{"formula": "dissociation of adsorbed AlClF2 into AlClF* and F* on Al-terminated RuAl(100)", "xc": "optB88-vdW//rev-vdW-DF2", "remark": "this method puts whole depositions too far uphill", "reaction energy with each species adsorbed separately [eV]": 0.71}
{"formula": "hydroxylated m-HfO2(-111), OH_t = 2.3 nm⁻² and OH_br = 2.3 nm⁻² (t = terminal, br = bridging)", "case": "reaction O-H* + O-HfBr3* → (O)2HfBr2* + HBr (later ligand exchange; following O-H* + HfBr4 → O-HfBr3* + HBr; the grafted Hf is bonded to two O and one OH of the surface), periodic surface cell, 1.31 nm²", "xc": "rev-vdW-DF2//r2SCAN+rVV10", "remark": "not checked against measurements", "best-site reaction energy, products separated [eV]": 1.63}